At the r2SCAN level, TbGa6 in P4/nbm shows a density of 7.26 g/cm³.

According to r2SCAN, CePd2As2 in #139 has a density of 8.69 g/cm³.

According to r2SCAN, Ca10O(PO4)6 in #174 has a density of 3.09 g/cm³.

At the r2SCAN level, La3FeAl3Ge2 in P-62m shows a density of 5.73 g/cm³.

At the r2SCAN+U level, Na3TiP3O9N in P1 shows a density of 2.82 g/cm³.

At the r2SCAN level, PdRhO3 in #65 shows a density of 7.64 g/cm³.

At the r2SCAN level, orcelite (Ni5As2) shows a density of 9.01 g/cm³.

At the r2SCAN level, GaV4N2S in #187 shows a density of 5.82 g/cm³.

According to r2SCAN+U, La2MnSnO6 in R-3 has a density of 6.74 g/cm³.

According to r2SCAN, Sr2Pt3Zn4Al in #115 has a density of 8.91 g/cm³.

According to r2SCAN+rVV10, C24H31BN9Tl in #160 (remark: elastically unstable) has a density of 1.72 g/cm³.

At the r2SCAN level, Ag2Bi2PdO6 in #12 shows a density of 7.25 g/cm³.